monoclinic ZrCrV$_{4}$C$_{2}$ (C2/m), (2,2) superlattice; r2SCAN; mean distance from Zr to its 15 nearest neighbours 2.823 Å; mean distance from Cr to its 15 nearest neighbours 2.707 Å